Simulation summary

GFN1-xTB (tight binding) predicts that Mo2S3Se (Imm2) (+3% biaxial strain in the (001) plane) (remark: doubtful: it relaxed to a cell whose proportions differ from the given one's by over 8%) has an E_strain of 10.21 meV atom⁻¹ and an average in-plane stress (tensile positive) of 2.709 GPa.
PET-OMat-S (machine-learned potential) gives CoPdNi₂ (Pmm2) ((010) plane strained biaxially by +2.4%, remaining dimensions unchanged) an E_strain of 16.63 meV atom⁻¹ and an average in-plane stress (tensile positive) of 8.689 GPa.
PET-MAD-S 1.6 (machine-learned potential) predicts that a sheet of Mo4SSeTe6 (-1.5% biaxial strain in its plane) has an E_strain of 4.766 meV atom⁻¹ and an average in-plane stress σ2D (+ tensile, − compressive) of -2.955 N/m.
GFN1-xTB (tight binding) predicts that w-boron nitride ((0001) in-plane biaxial strain of -1.5%) has an E_strain of 9.149 meV atom⁻¹ and an average in-plane stress (tensile positive) of -17.07 GPa.
DFT-PBEsol predicts that SnGeSi₄ (P-1) (ε_[010] = -0.5%, uniaxial) has an E_strain of 0.235 meV atom⁻¹ and a uniaxial stress (+ tensile, − compressive) of -0.662 GPa.
PET-OMAD-S (machine-learned potential) gives ZrCo₆Ge₆ (P6/mmm) ((11-20) in-plane biaxial strain of -1.6%) an E_strain of 8.332 meV atom⁻¹ and an average in-plane stress (tensile positive) of -6.725 GPa.
PET-MAD-S 1.6 (machine-learned potential) gives Ag₂PdO₂ (Immm) (+1.5% shear, axes [010] and [001]) an E_strain of 0.100 meV atom⁻¹ and a τ_shear of 0.142 GPa.
DFT-r2SCAN predicts that Hf3C2N (C2/m) (+2.25% biaxial strain in the (010) plane) (remark: doubtful) has an E_strain of 22.06 meV atom⁻¹.
WC predicts that niobium arsenide (I4₁md) ((001) in-plane biaxial strain of -1%) has an E_strain of 3.542 meV atom⁻¹ and an average in-plane stress (tensile positive) of -3.166 GPa.
PET-OMAD-S (machine-learned potential) predicts that Pt10PbSnSi2 (Pmmm) (+5.4% shear strain between [100] and [010]) has an E_strain of 7.799 meV atom⁻¹ and a τ_shear of 2.991 GPa.
rev-vdW-DF2 gives Pt₃SeS₅ (P3m1) ((0001) in-plane biaxial strain of +3%) an E_strain of 20.52 meV atom⁻¹ and an average in-plane stress (tensile positive) of 5.944 GPa.
CHGNet 0.3.0 (machine-learned potential) gives Ti₃VSi₈ (C222) ((001) in-plane biaxial strain of +2%) an E_strain of 5.170 meV atom⁻¹ and an average in-plane stress (tensile positive) of 2.783 GPa.
DFT-PBEsol predicts that Sc5GaN6 (P4/mmm) (+2% biaxial strain in the (001) plane) has an E_strain of 10.70 meV atom⁻¹ and an average in-plane stress (tensile positive) of 7.615 GPa.
DFT-r2SCAN predicts that Mg₃SeTe₂ (Imm2) ((010) plane strained biaxially by +2.25%, remaining dimensions unchanged) has an E_strain of 8.853 meV atom⁻¹ and an average in-plane stress (tensile positive) of 1.962 GPa.
MEAM (force field) predicts that delta-titanium nitride ((001) in-plane biaxial strain of -1%) has an E_strain of 4.319 meV atom⁻¹ and an average in-plane stress (tensile positive) of -7.443 GPa.
DFT (LDA) gives a sheet of Ge2PBr (-1% biaxial strain in its plane) an E_strain of 1.313 meV atom⁻¹ and an average in-plane stress σ2D (+ tensile, − compressive) of -1.061 N/m.
SevenNet-l3i5 (machine-learned potential) predicts that Co₂PtNiSi₄ (Pm) (ε_[010] = +2.4%, uniaxial) has an E_strain of 1.013 meV atom⁻¹ and a uniaxial stress (+ tensile, − compressive) of 1.039 GPa.
PET-OMAD-S (machine-learned potential) predicts that a sheet of ZrSnTe4 (+2.4% uniaxial strain along a shortest lattice vector, other dimensions held) has an E_strain of 2.959 meV atom⁻¹ and a uniaxial stress (tension positive) of 0.803 N/m.
PET-OMat-S (machine-learned potential) predicts that Mg₅ZnO₆ (Cmmm) ((001) in-plane biaxial strain of +0.5%) has an E_strain of 0.416 meV atom⁻¹ and an average in-plane stress (tensile positive) of 1.361 GPa.
PET-MAD-S 1.6 (machine-learned potential) predicts that ordered Ga₀.₅Al₀.₅N (R-3m) ((0001) in-plane biaxial strain of -1%) has an E_strain of 3.788 meV atom⁻¹ and an average in-plane stress (tensile positive) of -7.018 GPa.
DFT-r2SCAN predicts that a 2D sheet of gallium selenide (+1.2% equibiaxial in-plane strain) has an E_strain of 2.472 meV atom⁻¹ and an average in-plane stress σ2D (+ tensile, − compressive) of 1.188 N/m.
PET-OMat-S (machine-learned potential) gives LaGa₂ (P6/mmm) ((0001) in-plane biaxial strain of -1.5%) an E_strain of 4.830 meV atom⁻¹ and an average in-plane stress (tensile positive) of -2.312 GPa.
WC predicts that barium disulfide (C2/c) ((001) in-plane biaxial strain of +2%) has an E_strain of 3.861 meV atom⁻¹ and an average in-plane stress (tensile positive) of 1.054 GPa.
DFT-PBE gives Sn2Ge2STe3 (Cm) (+1% biaxial strain in the (010) plane) an E_strain of 1.035 meV atom⁻¹ and an average in-plane stress (tensile positive) of 0.626 GPa.
DFT-PBEsol predicts that indium(III) sulfide (R-3c) ((11-20) in-plane biaxial strain of +1.5%) has an E_strain of 2.908 meV atom⁻¹ and an average in-plane stress (tensile positive) of 1.576 GPa.
DFT-PBEsol predicts that sodium manganese dioxide (P-1) ((001) in-plane biaxial strain of -3.6%) (remark: doubtful) has an E_strain of 22.87 meV atom⁻¹.
MACE-MPA-0 (machine-learned potential) gives ordered Sn₀.₂Si₀.₃Ge₀.₅ (I-4m2) ((001) in-plane biaxial strain of -2.4%) an E_strain of 7.115 meV atom⁻¹ and an average in-plane stress (tensile positive) of -1.967 GPa.
rigid-ion Morse (force field) gives ordered BaZr₀.₅Ti₀.₅O₃ (Amm2) ((001) in-plane biaxial strain of +1%) (remark: doubtful) an E_strain of 2.812 meV atom⁻¹ and an average in-plane stress (tensile positive) of 3.215 GPa.
PBEsol+D3(BJ) predicts that In₂GaAs₃ (P6₃mc) ((0001) in-plane biaxial strain of +1%) has an E_strain of 1.883 meV atom⁻¹ and an average in-plane stress (tensile positive) of 1.304 GPa.
DFT-PBE gives ordered Sc₀.₈Al₀.₂N (R-3m) ((0001) plane strained biaxially by -3.6%, remaining dimensions unchanged) an E_strain of 50.81 meV atom⁻¹ and an average in-plane stress (tensile positive) of -22.33 GPa.
PBE+D3(BJ) predicts that ordered In₀.₅Ga₀.₅S₀.₂₅Se₀.₇₅ (P3m1) (uniaxial [1-100] strain of +1.5%, laterally clamped) has an E_strain of 1.362 meV atom⁻¹ and a uniaxial stress (+ tensile, − compressive) of 1.104 GPa.
DFT-r2SCAN predicts that ordered Sn₀.₄Ge₀.₆S₀.₂Se₀.₈ (Cm) ((001) in-plane biaxial strain of -1%) has an E_strain of 1.744 meV atom⁻¹ and an average in-plane stress (tensile positive) of -1.081 GPa.